Relaxed structures from a DFT study of Re at the Σ3 (111)[1-10] symmetric tilt grain boundary in bcc W

They can include metastable forms and reference structures, such as a clean host or a free molecule. Learned potentials proposed many of the starting structures, and made any amorphous part.

A periodic cell (1 Re and 119 W atoms), relaxed in r2SCAN with the first 20 atoms held:
120
Lattice="8.9633 0 0 4.4816 7.7624 0 0 0 28.1601" pbc="T T T"
W 0 0 0
W 4.482 0 0
W 2.241 3.881 0
W 6.722 3.881 0
W 4.482 2.587 1.243
W 8.963 2.587 1.243
W 6.722 6.469 1.243
W 11.204 6.469 1.243
W 2.241 1.294 1.998
W 6.722 1.294 1.998
W 4.482 5.175 1.998
W 8.963 5.175 1.998
W 2.241 1.294 26.162
W 6.722 1.294 26.162
W 4.482 5.175 26.162
W 8.963 5.175 26.162
W 4.482 2.587 26.917
W 8.963 2.587 26.917
W 6.722 6.469 26.917
W 11.204 6.469 26.917
W 2.241 3.881 2.903
W 6.723 3.881 2.903
W 4.482 7.762 2.904
W 8.964 7.761 2.904
W 4.482 2.586 3.862
W 8.964 2.585 3.862
W 6.723 6.467 3.862
W 11.204 6.467 3.862
W 2.241 1.291 4.751
W 6.723 1.291 4.753
W 4.483 5.172 4.753
W 8.964 5.172 4.753
W 2.242 3.878 5.66
W 6.723 3.877 5.66
W 4.482 7.758 5.66
W 8.965 7.758 5.66
W 4.483 2.584 6.592
W 8.965 2.584 6.592
W 6.724 6.465 6.592
W 11.206 6.465 6.593
W 2.242 1.29 7.491
W 6.724 1.29 7.497
W 4.483 5.171 7.497
W 8.964 5.171 7.497
W 2.242 3.88 8.43
W 6.724 3.878 8.428
W 4.481 7.758 8.43
W 8.966 7.758 8.43
W 4.481 2.581 9.337
W 8.967 2.581 9.338
W 6.724 6.467 9.338
W 11.206 6.464 9.34
W 2.243 1.288 10.208
W 6.724 1.293 10.229
W 4.488 5.166 10.229
W 8.96 5.166 10.23
W 2.243 3.87 11.187
W 6.724 3.875 11.18
W 4.487 7.758 11.187
W 8.962 7.758 11.187
W 4.473 2.574 12.107
W 8.976 2.574 12.107
W 6.724 6.473 12.107
W 11.206 6.461 12.095
Re 2.243 1.286 12.787
W 6.725 1.286 12.836
W 4.484 5.167 12.837
W 8.966 5.167 12.837
W 2.241 3.87 14.085
W 6.723 3.874 14.08
W 4.485 7.758 14.086
W 8.96 7.758 14.086
W 2.239 1.285 15.264
W 6.72 1.282 15.318
W 4.477 5.167 15.319
W 8.963 5.168 15.319
W 4.476 2.577 16.072
W 8.966 2.577 16.072
W 6.721 6.465 16.072
W 11.203 6.46 16.076
W 2.239 3.868 16.973
W 6.721 3.873 16.978
W 4.485 7.758 16.973
W 8.956 7.758 16.974
W 2.239 1.287 17.927
W 6.721 1.288 17.935
W 4.48 5.169 17.936
W 8.962 5.169 17.936
W 4.479 2.582 18.824
W 8.963 2.582 18.824
W 6.721 6.464 18.824
W 11.203 6.463 18.824
W 2.24 3.877 19.732
W 6.721 3.877 19.732
W 4.481 7.759 19.732
W 8.962 7.759 19.732
W 2.24 1.289 20.661
W 6.722 1.289 20.665
W 4.481 5.17 20.665
W 8.963 5.17 20.665
W 4.48 2.583 21.567
W 8.962 2.583 21.567
W 6.721 6.465 21.567
W 11.203 6.465 21.568
W 2.24 3.876 22.5
W 6.721 3.877 22.5
W 4.481 7.758 22.5
W 8.962 7.758 22.5
W 2.24 1.291 23.408
W 6.722 1.29 23.408
W 4.481 5.172 23.408
W 8.963 5.172 23.408
W 4.481 2.586 24.298
W 8.963 2.586 24.298
W 6.722 6.467 24.298
W 11.204 6.467 24.297
W 2.24 3.88 25.257
W 6.722 3.88 25.257
W 4.481 7.762 25.257
W 8.963 7.762 25.257

A periodic cell (1 Re and 119 W atoms), relaxed in r2SCAN with the first 20 atoms held:
120
Lattice="8.9633 0 0 4.4816 7.7624 0 0 0 28.1601" pbc="T T T"
W 0 0 0
W 4.482 0 0
W 2.241 3.881 0
W 6.722 3.881 0
W 4.482 2.587 1.243
W 8.963 2.587 1.243
W 6.722 6.469 1.243
W 11.204 6.469 1.243
W 2.241 1.294 1.998
W 6.722 1.294 1.998
W 4.482 5.175 1.998
W 8.963 5.175 1.998
W 2.241 1.294 26.162
W 6.722 1.294 26.162
W 4.482 5.175 26.162
W 8.963 5.175 26.162
W 4.482 2.587 26.917
W 8.963 2.587 26.917
W 6.722 6.469 26.917
W 11.204 6.469 26.917
W 2.241 3.88 2.9
W 6.723 3.88 2.9
W 4.482 7.761 2.899
W 8.964 7.761 2.9
W 4.482 2.585 3.863
W 8.964 2.585 3.861
W 6.723 6.467 3.861
W 11.205 6.467 3.861
W 2.24 1.29 4.746
W 6.724 1.29 4.746
W 4.483 5.173 4.747
W 8.964 5.172 4.75
W 2.241 3.877 5.657
W 6.724 3.877 5.658
W 4.483 7.758 5.661
W 8.964 7.757 5.658
W 4.483 2.584 6.582
W 8.965 2.584 6.59
W 6.724 6.465 6.59
W 11.206 6.465 6.59
W 2.245 1.292 7.495
W 6.721 1.292 7.495
W 4.483 5.167 7.495
W 8.964 5.171 7.494
W 2.244 3.877 8.426
W 6.723 3.877 8.426
W 4.483 7.759 8.427
W 8.965 7.761 8.426
W 4.484 2.582 9.343
W 8.965 2.581 9.337
W 6.723 6.464 9.337
W 11.207 6.464 9.337
W 2.241 1.287 10.216
W 6.726 1.287 10.216
W 4.484 5.171 10.216
W 8.965 5.169 10.223
W 6.733 3.879 11.179
W 11.199 3.879 11.179
W 8.966 7.747 11.179
W 4.484 7.756 11.197
Re 4.484 2.58 12.03
W 8.966 2.575 12.091
W 6.721 6.463 12.091
W 11.21 6.463 12.091
W 2.272 1.302 12.826
W 6.697 1.302 12.827
W 4.484 5.134 12.826
W 8.966 5.167 12.84
W 4.482 0.007 14.072
W 2.254 3.866 14.073
W 6.71 3.866 14.073
W 4.482 7.755 14.092
W 2.227 1.278 15.312
W 6.733 1.278 15.312
W 4.48 5.18 15.312
W 8.962 5.166 15.322
W 4.481 2.578 16.056
W 8.962 2.58 16.073
W 6.723 6.459 16.073
W 11.201 6.459 16.073
W 2.242 3.872 16.973
W 6.719 3.872 16.972
W 4.481 7.754 16.983
W 8.962 7.757 16.972
W 2.24 1.287 17.934
W 6.721 1.287 17.934
W 4.481 5.167 17.934
W 8.962 5.168 17.939
W 4.481 2.582 18.822
W 8.962 2.583 18.825
W 6.723 6.462 18.825
W 11.202 6.462 18.825
W 2.241 3.877 19.732
W 6.721 3.877 19.732
W 4.481 7.758 19.733
W 8.963 7.759 19.732
W 2.24 1.289 20.664
W 6.722 1.289 20.664
W 4.481 5.17 20.664
W 8.963 5.17 20.665
W 4.481 2.583 21.567
W 8.962 2.583 21.568
W 6.721 6.465 21.568
W 11.203 6.464 21.568
W 2.24 3.876 22.5
W 6.721 3.876 22.5
W 4.481 7.758 22.501
W 8.963 7.758 22.5
W 2.24 1.29 23.408
W 6.722 1.29 23.408
W 4.481 5.171 23.408
W 8.963 5.171 23.408
W 4.481 2.585 24.298
W 8.963 2.585 24.298
W 6.722 6.466 24.298
W 11.204 6.466 24.298
W 2.241 3.88 25.257
W 6.722 3.88 25.257
W 4.481 7.761 25.258
W 8.963 7.762 25.257

A periodic cell (1 Re and 119 W atoms), relaxed in r2SCAN with the first 20 atoms held:
120
Lattice="8.9633 0 0 4.4816 7.7624 0 0 0 28.1601" pbc="T T T"
W 0 0 0
W 4.482 0 0
W 2.241 3.881 0
W 6.722 3.881 0
W 4.482 2.587 1.243
W 8.963 2.587 1.243
W 6.722 6.469 1.243
W 11.204 6.469 1.243
W 2.241 1.294 1.998
W 6.722 1.294 1.998
W 4.482 5.175 1.998
W 8.963 5.175 1.998
W 2.241 1.294 26.162
W 6.722 1.294 26.162
W 4.482 5.175 26.162
W 8.963 5.175 26.162
W 4.482 2.587 26.917
W 8.963 2.587 26.917
W 6.722 6.469 26.917
W 11.204 6.469 26.917
W 2.241 3.88 2.903
W 6.723 3.88 2.904
W 4.482 7.761 2.904
W 8.964 7.761 2.904
W 4.482 2.585 3.863
W 8.964 2.585 3.863
W 6.723 6.466 3.863
W 11.205 6.466 3.863
W 2.242 1.29 4.753
W 6.724 1.29 4.753
W 4.483 5.171 4.753
W 8.964 5.171 4.752
W 2.242 3.876 5.662
W 6.724 3.876 5.662
W 4.483 7.757 5.662
W 8.965 7.757 5.662
W 4.484 2.583 6.593
W 8.965 2.583 6.593
W 6.725 6.464 6.593
W 11.206 6.464 6.593
W 2.243 1.289 7.497
W 6.724 1.289 7.497
W 4.484 5.169 7.497
W 8.965 5.169 7.499
W 2.243 3.876 8.43
W 6.724 3.876 8.43
W 4.484 7.758 8.428
W 8.966 7.758 8.43
W 4.484 2.581 9.338
W 8.966 2.58 9.339
W 6.724 6.463 9.339
W 11.208 6.463 9.339
W 2.243 1.286 10.229
W 6.726 1.286 10.229
W 4.484 5.169 10.229
W 8.966 5.168 10.227
W 2.246 3.872 11.189
W 6.724 3.872 11.189
W 4.485 7.754 11.188
W 8.967 7.755 11.19
W 4.485 2.578 12.098
W 8.967 2.579 12.099
W 6.726 6.458 12.099
W 11.206 6.458 12.1
W 2.235 1.278 12.839
W 6.736 1.278 12.84
W 4.486 5.176 12.84
W 8.967 5.165 12.842
W 2.248 3.87 14.08
W 6.717 3.87 14.08
Re 4.483 7.755 14.08
W 8.964 7.762 14.08
W 2.228 1.279 15.319
W 6.73 1.28 15.32
W 4.479 5.178 15.32
W 8.961 5.167 15.318
W 4.48 2.579 16.062
W 8.962 2.581 16.061
W 6.722 6.46 16.061
W 11.202 6.46 16.061
W 2.241 3.873 16.97
W 6.719 3.873 16.97
W 4.48 7.756 16.972
W 8.961 7.757 16.971
W 2.238 1.287 17.931
W 6.722 1.287 17.931
W 4.48 5.17 17.931
W 8.962 5.169 17.933
W 4.48 2.582 18.822
W 8.962 2.581 18.821
W 6.72 6.464 18.821
W 11.204 6.464 18.821
W 2.24 3.877 19.73
W 6.721 3.877 19.73
W 4.481 7.759 19.732
W 8.962 7.759 19.73
W 2.24 1.29 20.663
W 6.721 1.29 20.663
W 4.481 5.17 20.663
W 8.963 5.17 20.661
W 4.48 2.583 21.567
W 8.962 2.584 21.567
W 6.721 6.465 21.567
W 11.203 6.465 21.567
W 2.24 3.877 22.498
W 6.722 3.877 22.498
W 4.481 7.758 22.498
W 8.962 7.757 22.498
W 2.24 1.29 23.407
W 6.722 1.29 23.407
W 4.481 5.172 23.407
W 8.963 5.171 23.408
W 4.481 2.585 24.297
W 8.963 2.585 24.297
W 6.722 6.467 24.297
W 11.204 6.467 24.297
W 2.24 3.88 25.257
W 6.722 3.88 25.256
W 4.481 7.761 25.256
W 8.963 7.762 25.256

A periodic cell (1 Re and 119 W atoms), relaxed in r2SCAN with the first 20 atoms held:
120
Lattice="8.9633 0 0 4.4816 7.7624 0 0 0 28.1601" pbc="T T T"
W 0 0 0
W 4.482 0 0
W 2.241 3.881 0
W 6.722 3.881 0
W 4.482 2.587 1.243
W 8.963 2.587 1.243
W 6.722 6.469 1.243
W 11.204 6.469 1.243
W 2.241 1.294 1.998
W 6.722 1.294 1.998
W 4.482 5.175 1.998
W 8.963 5.175 1.998
W 2.241 1.294 26.162
W 6.722 1.294 26.162
W 4.482 5.175 26.162
W 8.963 5.175 26.162
W 4.482 2.587 26.917
W 8.963 2.587 26.917
W 6.722 6.469 26.917
W 11.204 6.469 26.917
W 2.241 3.88 2.902
W 6.723 3.88 2.902
W 4.482 7.761 2.903
W 8.964 7.761 2.902
W 4.482 2.585 3.861
W 8.964 2.586 3.861
W 6.724 6.466 3.861
W 11.204 6.466 3.861
W 2.242 1.291 4.75
W 6.723 1.291 4.75
W 4.483 5.171 4.75
W 8.964 5.172 4.751
W 2.242 3.877 5.659
W 6.724 3.877 5.659
W 4.483 7.758 5.656
W 8.965 7.758 5.66
W 4.483 2.584 6.59
W 8.965 2.583 6.592
W 6.723 6.466 6.592
W 11.207 6.465 6.592
W 2.24 1.288 7.495
W 6.726 1.288 7.495
W 4.483 5.173 7.495
W 8.965 5.171 7.498
W 2.244 3.877 8.428
W 6.723 3.877 8.428
W 4.484 7.759 8.43
W 8.965 7.76 8.428
W 4.484 2.582 9.331
W 8.965 2.58 9.336
W 6.723 6.465 9.336
W 11.208 6.465 9.336
W 2.24 1.286 10.221
W 6.728 1.286 10.221
W 4.484 5.173 10.221
W 8.966 5.168 10.224
W 2.243 3.874 11.18
W 6.726 3.874 11.18
Re 4.484 7.755 11.165
W 8.966 7.754 11.18
W 4.484 2.579 12.083
W 8.966 2.573 12.081
W 6.721 6.463 12.08
W 11.211 6.463 12.08
W 2.235 1.28 12.829
W 6.734 1.28 12.829
W 4.485 5.178 12.829
W 8.967 5.166 12.844
W 2.241 3.873 14.071
W 6.723 3.873 14.071
W 4.482 7.754 14.071
W 8.964 7.755 14.072
W 2.239 1.284 15.314
W 6.719 1.284 15.313
W 4.479 5.165 15.314
W 8.961 5.165 15.328
W 4.48 2.578 16.069
W 8.962 2.576 16.07
W 6.719 6.46 16.07
W 11.204 6.46 16.07
W 2.24 3.872 16.976
W 6.72 3.872 16.976
W 4.48 7.754 16.977
W 8.962 7.755 16.976
W 2.239 1.286 17.935
W 6.721 1.286 17.935
W 4.48 5.168 17.935
W 8.962 5.168 17.938
W 4.48 2.581 18.825
W 8.962 2.581 18.825
W 6.721 6.463 18.825
W 11.203 6.463 18.825
W 2.24 3.876 19.733
W 6.721 3.876 19.733
W 4.481 7.758 19.733
W 8.962 7.758 19.733
W 2.24 1.288 20.665
W 6.722 1.288 20.665
W 4.481 5.17 20.665
W 8.963 5.17 20.666
W 4.48 2.583 21.568
W 8.962 2.583 21.568
W 6.721 6.464 21.568
W 11.203 6.464 21.568
W 2.24 3.876 22.501
W 6.721 3.876 22.5
W 4.481 7.757 22.5
W 8.962 7.757 22.5
W 2.24 1.29 23.408
W 6.722 1.29 23.408
W 4.481 5.171 23.408
W 8.963 5.171 23.408
W 4.481 2.585 24.298
W 8.963 2.585 24.298
W 6.722 6.466 24.298
W 11.204 6.466 24.298
W 2.24 3.88 25.257
W 6.722 3.88 25.257
W 4.481 7.761 25.257
W 8.963 7.761 25.257

A periodic cell (1 Re and 120 W atoms), relaxed in r2SCAN with the first 20 atoms held:
121
Lattice="8.9633 0 0 4.4816 7.7624 0 0 0 28.1601" pbc="T T T"
W 0 0 0
W 4.482 0 0
W 2.241 3.881 0
W 6.722 3.881 0
W 4.482 2.587 1.243
W 8.963 2.587 1.243
W 6.722 6.469 1.243
W 11.204 6.469 1.243
W 2.241 1.294 1.998
W 6.722 1.294 1.998
W 4.482 5.175 1.998
W 8.963 5.175 1.998
W 2.241 1.294 26.162
W 6.722 1.294 26.162
W 4.482 5.175 26.162
W 8.963 5.175 26.162
W 4.482 2.587 26.917
W 8.963 2.587 26.917
W 6.722 6.469 26.917
W 11.204 6.469 26.917
W 2.24 3.88 2.883
W 6.724 3.88 2.883
W 4.482 7.761 2.882
W 8.963 7.76 2.882
W 4.482 2.585 3.836
W 8.964 2.585 3.843
W 6.723 6.466 3.843
W 11.204 6.466 3.843
W 2.239 1.288 4.717
W 6.725 1.288 4.717
W 4.482 5.174 4.717
W 8.964 5.171 4.721
W 2.241 3.876 5.622
W 6.724 3.876 5.623
W 4.483 7.758 5.623
W 8.964 7.757 5.622
W 4.483 2.583 6.529
W 8.965 2.583 6.551
W 6.724 6.464 6.551
W 11.205 6.464 6.551
W 2.234 1.283 7.446
W 6.732 1.283 7.446
W 4.483 5.179 7.445
W 8.964 5.17 7.451
W 6.733 3.881 8.363
W 11.196 3.882 8.363
W 8.965 7.747 8.364
W 4.484 7.757 8.372
W 4.483 2.582 9.181
W 8.965 2.58 9.284
W 6.723 6.462 9.285
W 11.207 6.462 9.285
W 2.229 1.278 10.162
W 6.738 1.278 10.162
W 4.484 5.182 10.162
W 8.965 5.168 10.179
W 6.748 3.886 11.086
W 11.183 3.886 11.086
W 8.965 7.726 11.086
W 4.483 7.755 11.13
W 4.484 2.577 11.733
W 8.965 2.58 12.056
W 6.726 6.458 12.058
W 11.204 6.458 12.058
W 2.225 1.274 12.804
W 6.743 1.274 12.804
W 4.484 5.187 12.804
W 8.965 5.165 12.815
Re 4.484 2.578 14.08
W 6.775 3.903 14.08
W 11.155 3.902 14.08
W 8.965 7.694 14.081
W 4.483 7.754 14.08
W 8.965 5.165 15.345
W 2.224 1.274 15.356
W 6.742 1.274 15.356
W 4.482 5.186 15.356
W 8.964 2.58 16.104
W 6.725 6.458 16.102
W 11.204 6.458 16.102
W 4.482 2.577 16.427
W 4.483 7.755 17.03
W 6.747 3.886 17.074
W 11.181 3.886 17.074
W 8.964 7.725 17.074
W 2.228 1.278 17.998
W 6.737 1.278 17.998
W 4.482 5.182 17.998
W 8.964 5.168 17.981
W 8.964 2.58 18.875
W 6.722 6.462 18.875
W 11.206 6.462 18.875
W 4.483 2.582 18.979
W 6.732 3.881 19.797
W 11.196 3.881 19.797
W 8.964 7.746 19.796
W 4.482 7.757 19.788
W 2.233 1.283 20.714
W 6.731 1.283 20.714
W 4.482 5.179 20.715
W 8.964 5.17 20.709
W 4.482 2.582 21.631
W 8.964 2.583 21.609
W 6.723 6.463 21.609
W 11.204 6.463 21.609
W 2.24 3.875 22.537
W 6.724 3.875 22.537
W 4.482 7.757 22.537
W 8.964 7.757 22.538
W 2.239 1.288 23.443
W 6.725 1.288 23.443
W 4.482 5.174 23.443
W 8.963 5.171 23.439
W 4.482 2.585 24.324
W 8.963 2.585 24.317
W 6.723 6.466 24.317
W 11.204 6.465 24.317
W 2.24 3.88 25.277
W 6.723 3.88 25.277
W 4.482 7.761 25.278
W 8.963 7.76 25.278

A periodic cell (1 Re and 120 W atoms), relaxed in r2SCAN with the first 20 atoms held:
121
Lattice="8.9633 0 0 4.4816 7.7624 0 0 0 28.1601" pbc="T T T"
W 0 0 0
W 4.482 0 0
W 2.241 3.881 0
W 6.722 3.881 0
W 4.482 2.587 1.243
W 8.963 2.587 1.243
W 6.722 6.469 1.243
W 11.204 6.469 1.243
W 2.241 1.294 1.998
W 6.722 1.294 1.998
W 4.482 5.175 1.998
W 8.963 5.175 1.998
W 2.241 1.294 26.162
W 6.722 1.294 26.162
W 4.482 5.175 26.162
W 8.963 5.175 26.162
W 4.482 2.587 26.917
W 8.963 2.587 26.917
W 6.722 6.469 26.917
W 11.204 6.469 26.917
W 2.24 3.881 2.883
W 6.724 3.881 2.883
W 4.482 7.762 2.882
W 8.963 7.761 2.882
W 4.482 2.586 3.833
W 8.963 2.586 3.844
W 6.723 6.467 3.844
W 11.204 6.467 3.844
W 2.237 1.289 4.718
W 6.726 1.289 4.718
W 4.482 5.178 4.717
W 8.964 5.173 4.723
W 6.726 3.88 5.623
W 11.201 3.88 5.623
W 4.482 7.76 5.626
W 8.964 7.757 5.623
W 4.482 2.586 6.508
W 8.964 2.586 6.555
W 6.724 6.467 6.555
W 11.204 6.467 6.555
W 2.23 1.285 7.448
W 6.735 1.285 7.448
W 4.482 5.186 7.447
W 8.964 5.174 7.457
W 6.734 3.887 8.364
W 11.194 3.887 8.365
W 8.964 7.748 8.366
W 4.483 7.761 8.383
W 4.482 2.587 9.125
W 8.964 2.588 9.299
W 6.725 6.464 9.3
W 11.203 6.464 9.3
W 2.227 1.282 10.163
W 6.739 1.282 10.163
W 4.482 5.189 10.163
W 8.964 5.172 10.188
W 6.745 3.889 11.106
W 11.185 3.888 11.107
W 8.964 7.735 11.108
W 4.482 7.759 11.153
Re 4.485 2.583 11.584
W 8.963 2.593 12.074
W 6.733 6.457 12.075
W 11.194 6.457 12.076
W 2.227 1.279 12.805
W 6.737 1.28 12.805
W 4.483 5.186 12.806
W 8.963 5.168 12.827
W 4.479 2.579 13.91
W 4.48 7.756 14.115
W 6.798 3.919 14.16
W 11.125 3.92 14.163
W 8.962 7.665 14.166
W 2.211 1.271 15.353
W 6.747 1.271 15.353
W 4.478 5.198 15.354
W 8.961 5.168 15.36
W 8.961 2.576 16.131
W 6.716 6.463 16.13
W 11.206 6.464 16.132
W 4.479 2.58 16.337
W 4.479 7.756 17.047
W 6.74 3.886 17.071
W 11.182 3.886 17.072
W 8.961 7.733 17.072
W 2.232 1.284 18
W 6.726 1.285 18
W 4.479 5.176 18
W 8.961 5.17 17.996
W 4.48 2.583 18.948
W 8.961 2.581 18.882
W 6.718 6.464 18.882
W 11.204 6.465 18.882
W 6.726 3.881 19.796
W 11.197 3.88 19.796
W 4.48 7.759 19.79
W 8.962 7.753 19.796
W 2.234 1.286 20.714
W 6.727 1.286 20.714
W 4.48 5.178 20.715
W 8.962 5.171 20.713
W 4.48 2.584 21.622
W 8.962 2.584 21.611
W 6.72 6.465 21.611
W 11.203 6.465 21.611
W 2.239 3.876 22.537
W 6.722 3.876 22.537
W 4.48 7.759 22.537
W 8.962 7.758 22.538
W 2.239 1.29 23.444
W 6.723 1.29 23.444
W 4.481 5.173 23.443
W 8.962 5.172 23.441
W 4.481 2.586 24.323
W 8.963 2.585 24.318
W 6.722 6.466 24.318
W 11.203 6.466 24.318
W 2.24 3.881 25.279
W 6.723 3.881 25.278
W 4.481 7.761 25.278
W 8.963 7.761 25.279

A slab (1 Re and 119 W atoms), relaxed in r2SCAN with the first 20 atoms held:
120
Lattice="8.9633 0 0 4.4816 7.7624 0 0 0 39.32" pbc="T T F"
W 2.237 1.299 18.134
W 6.719 1.299 18.134
W 4.478 5.181 18.134
W 8.96 5.181 18.134
W 4.478 2.593 18.867
W 8.96 2.593 18.867
W 6.719 6.474 18.867
W 11.2 6.474 18.867
W 4.478 0.006 20.116
W 8.959 0.006 20.116
W 6.719 3.887 20.116
W 11.2 3.887 20.116
W 4.478 2.593 21.348
W 8.96 2.593 21.348
W 6.719 6.474 21.348
W 11.2 6.474 21.348
W 2.237 1.299 22.105
W 6.719 1.299 22.105
W 4.478 5.181 22.105
W 8.96 5.181 22.105
W 4.475 0.006 6.489
W 2.272 3.909 6.496
W 6.677 3.909 6.496
W 4.474 7.723 6.496
W 2.23 1.303 7.203
W 6.72 1.303 7.203
W 8.956 5.177 7.203
Re 4.475 5.182 7.258
W 4.475 2.588 7.901
W 8.957 2.594 7.895
W 6.721 6.478 7.901
W 11.192 6.478 7.9
W 4.475 0.007 8.976
W 8.957 0.005 8.979
W 6.713 3.89 8.98
W 11.2 3.89 8.98
W 2.234 1.302 9.844
W 6.716 1.302 9.844
W 8.957 5.182 9.845
W 4.475 5.183 9.867
W 4.476 2.599 10.791
W 8.957 2.597 10.791
W 6.715 6.477 10.791
W 11.199 6.477 10.791
W 4.476 0.01 11.71
W 8.957 0.011 11.711
W 6.718 3.89 11.711
W 11.197 3.89 11.711
W 2.235 1.301 12.635
W 6.717 1.301 12.635
W 4.476 5.182 12.641
W 8.958 5.182 12.635
W 4.476 2.595 13.53
W 8.958 2.595 13.529
W 6.718 6.477 13.53
W 11.198 6.477 13.53
W 4.477 0.007 14.458
W 8.958 0.006 14.459
W 6.717 3.888 14.459
W 11.199 3.888 14.459
W 2.236 1.301 15.364
W 6.718 1.301 15.364
W 4.477 5.182 15.366
W 8.959 5.182 15.364
W 4.477 2.594 16.258
W 8.959 2.594 16.258
W 6.718 6.475 16.258
W 11.199 6.476 16.258
W 4.478 0.007 17.217
W 8.959 0.007 17.217
W 6.719 3.888 17.217
W 11.2 3.888 17.217
W 4.479 0.006 23.009
W 8.96 0.006 23.009
W 6.72 3.887 23.009
W 11.201 3.887 23.009
W 4.479 2.593 23.971
W 8.961 2.593 23.971
W 6.72 6.474 23.971
W 11.202 6.474 23.971
W 2.239 1.299 24.851
W 6.721 1.299 24.851
W 4.48 5.18 24.851
W 8.961 5.18 24.851
W 4.48 0.004 25.767
W 8.962 0.004 25.767
W 6.721 3.885 25.767
W 11.203 3.885 25.767
W 4.481 2.592 26.68
W 8.962 2.592 26.68
W 6.721 6.473 26.68
W 11.203 6.473 26.68
W 2.24 1.299 27.597
W 6.722 1.299 27.597
W 4.481 5.18 27.597
W 8.963 5.18 27.597
W 4.481 0.005 28.522
W 8.963 0.005 28.522
W 6.722 3.886 28.522
W 11.204 3.886 28.522
W 4.482 2.592 29.453
W 8.963 2.592 29.453
W 6.723 6.473 29.453
W 11.204 6.473 29.453
W 2.241 1.297 30.334
W 6.723 1.297 30.334
W 4.482 5.178 30.334
W 8.964 5.178 30.334
W 4.482 0.003 31.383
W 8.964 0.003 31.383
W 6.723 3.884 31.383
W 11.205 3.884 31.383
W 4.482 2.591 32.097
W 8.964 2.59 32.097
W 6.723 6.472 32.097
W 11.205 6.472 32.097
W 2.242 1.296 32.825
W 6.723 1.296 32.825
W 4.483 5.178 32.825
W 8.964 5.178 32.825

A slab (1 Re and 119 W atoms), relaxed in r2SCAN with the first 20 atoms held:
120
Lattice="8.9633 0 0 4.4816 7.7624 0 0 0 39.32" pbc="T T F"
W 2.237 1.299 18.134
W 6.719 1.299 18.134
W 4.478 5.181 18.134
W 8.96 5.181 18.134
W 4.478 2.593 18.867
W 8.96 2.593 18.867
W 6.719 6.474 18.867
W 11.2 6.474 18.867
W 4.478 0.006 20.116
W 8.959 0.006 20.116
W 6.719 3.887 20.116
W 11.2 3.887 20.116
W 4.478 2.593 21.348
W 8.96 2.593 21.348
W 6.719 6.474 21.348
W 11.2 6.474 21.348
W 2.237 1.299 22.105
W 6.719 1.299 22.105
W 4.478 5.181 22.105
W 8.96 5.181 22.105
W 6.719 3.879 6.487
W 11.201 3.879 6.487
W 8.96 7.761 6.487
W 13.441 7.761 6.487
W 2.237 1.294 7.21
W 6.719 1.294 7.21
W 4.478 5.175 7.21
W 8.96 5.175 7.21
W 4.478 2.587 7.91
W 8.96 2.587 7.91
W 6.719 6.468 7.91
W 11.201 6.468 7.91
W 4.478 0.001 8.975
W 8.96 0.001 8.975
W 6.719 3.882 8.975
W 11.201 3.882 8.975
W 2.237 1.295 9.851
W 6.719 1.295 9.851
W 4.478 5.177 9.851
W 8.96 5.177 9.851
W 4.478 2.591 10.794
W 8.96 2.591 10.794
W 6.719 6.472 10.794
W 11.201 6.472 10.794
W 4.478 0.004 11.71
W 8.96 0.004 11.71
W 6.719 3.886 11.71
W 11.201 3.886 11.71
W 2.237 1.297 12.636
W 6.719 1.297 12.636
W 4.478 5.178 12.636
W 8.96 5.178 12.636
W 4.478 2.592 13.528
W 8.96 2.592 13.528
W 6.719 6.473 13.528
W 11.201 6.473 13.528
W 4.478 0.004 14.459
W 8.96 0.004 14.459
W 6.719 3.885 14.459
W 11.201 3.885 14.459
W 2.237 1.298 15.363
W 6.719 1.298 15.363
W 4.478 5.179 15.363
W 8.96 5.179 15.363
W 4.478 2.592 16.259
W 8.96 2.592 16.259
W 6.719 6.474 16.258
W 11.2 6.474 16.258
W 4.478 0.006 17.216
W 8.96 0.005 17.216
W 6.719 3.887 17.217
W 11.201 3.887 17.216
W 4.478 0.006 23.011
W 8.96 0.006 23.011
W 6.719 3.887 23.009
W 11.201 3.887 23.01
W 4.478 2.593 23.97
W 8.96 2.593 23.97
W 6.719 6.474 23.97
W 11.2 6.474 23.97
W 2.237 1.299 24.852
W 6.719 1.299 24.853
W 4.478 5.18 24.853
W 8.96 5.18 24.853
W 4.479 0.004 25.766
W 8.959 0.004 25.766
W 6.719 3.886 25.767
W 11.2 3.887 25.766
W 4.479 2.593 26.68
W 8.959 2.593 26.68
W 6.719 6.472 26.681
W 11.2 6.473 26.682
W 2.237 1.3 27.591
W 6.719 1.3 27.599
W 4.479 5.18 27.599
W 8.959 5.18 27.599
W 4.477 0.006 28.525
W 8.96 0.006 28.525
W 6.719 3.887 28.523
W 11.2 3.886 28.525
W 4.474 2.59 29.457
W 8.964 2.59 29.457
W 6.719 6.479 29.456
W 11.2 6.474 29.454
W 2.237 1.298 30.339
W 6.719 1.301 30.339
W 4.481 5.177 30.339
W 8.956 5.177 30.339
W 6.719 3.884 31.376
W 11.2 3.894 31.382
W 8.968 7.761 31.382
W 13.432 7.761 31.382
W 4.464 2.584 32.11
W 8.973 2.583 32.11
W 6.719 6.488 32.109
W 11.2 6.472 32.101
Re 2.237 1.296 32.781
W 6.719 1.304 32.826
W 4.484 5.175 32.826
W 8.953 5.175 32.826
